We ran DFT (r2SCAN) on cesium hexafluoroosmate(V) in R-3m (+0.5% uniaxial strain along [1-100]) and found that its net magnetic moment is 0.38 μB per atom.
When Mg3Pt3Zn2 in Immm is calculated with DFT (PBEsol), the formation energy is -0.66 eV per atom.
We ran DFT (PBEsol) on Ba2AlO3Br in P4/nmm and found that its volume is 18.0 Å³ per atom.
We ran GFN1-xTB (tight binding) on In5AlP5Sb in P3m1 (+2% uniaxial strain along [1-100], other dimensions held) and found that its energy relative to the unstrained cell is 2.797 meV/atom and its uniaxial stress, positive in tension is 1.947 GPa.
We ran rVV10 on thiourea (CH4N2S) in Pnma and found that its calculated band gap is 3.13 eV.
When Li2Au2SeS in C2/m (-0.5% biaxial strain in the (010) plane) is calculated with hybrid DFT (HSE06), the volume is 23.8 Å³ per atom.
We ran hybrid DFT (HSE06) on Co3Pd5 in P4/mmm (-3% biaxial strain in the (001) plane) and found that its net magnetic moment is 0.98 μB per atom.
We ran DFT (r2SCAN) on Cr3Pt5 in P4/mmm (on the lattice of V3Pt5) and found that its transverse speed of sound in a polycrystal is 2.419 km/s and its elastic Debye temperature is 331.9 K.
We ran hybrid DFT (HSE06) on Mo3Fe in Pm-3n and found that its net magnetic moment is 0.73 μB per atom.
When barium zirconium selenide in I4/mcm is calculated with DFT (r2SCAN) (remark: doubtful: two programs disagree under PBEsol), the elastic Debye temperature is 248.1 K.
When Fe3CoPt4 in C2/m is calculated with MACE-MPA-0 (machine-learned potential), the bulk modulus is 213 GPa.
We ran DFT (r2SCAN) on Co2AlGe in Fm-3m and found that its bulk modulus is 198 GPa.